Computed values

Cu2HfSe3 (C2/m) / r²SCAN + SOC (remark: The undoped crystal's own electrons and holes change the coefficient by 10 μV/K or more up to 10¹⁸ per cm³ at 600 K and up to 10¹⁹ at 900 K, and the second set's often at heavier doping and lower temperature too. Those values, of which some even have their sign reversed, hang on the gap, and on giving electrons and holes the same relaxation time. r2SCAN usually makes a gap too narrow) / intrinsic Seebeck coefficient at 300 K with DOS scattering -134 uV/K
La6CrO12 (R-3) / HSE06 + SOC (remark: The holes are so heavy that they may hop rather than move in bands, which the calculation assumes) / intrinsic Seebeck coefficient at 900 K with DOS scattering 910 uV/K
CaPbO3 (Pnma) / r²SCAN + SOC (remark: The undoped crystal's own electrons and holes change the coefficient by 10 μV/K or more up to 10¹⁸ per cm³ at 900 K, and the second set's often at heavier doping and lower temperature too. Those values hang on the gap, and on giving electrons and holes the same relaxation time. r2SCAN usually makes a gap too narrow. HSE06 gives these bands a gap of 1.70 eV) / intrinsic Seebeck coefficient at 600 K with DOS scattering -1010 uV/K
alpha-SnS (Pnma) / HSE06 + SOC / intrinsic Seebeck coefficient at 300 K with DOS scattering -509 uV/K
marcasite iron ditelluride (Pnnm) / HSE06 + SOC / intrinsic Seebeck coefficient at 600 K with DOS scattering 904 uV/K / intrinsic Seebeck coefficient at 900 K with DOS scattering 610 uV/K
lanthanum copper oxytelluride (P4/nmm) / HSE06 + SOC / intrinsic Seebeck coefficient at 900 K with DOS scattering 108 uV/K
BiScS3 (P2_1/m) / HSE06 + SOC / intrinsic Seebeck coefficient at 600 K with DOS scattering 157 uV/K
Ba2BiInSe5 (Cmc2_1) / r²SCAN + SOC / intrinsic Seebeck coefficient at 600 K with DOS scattering -845 uV/K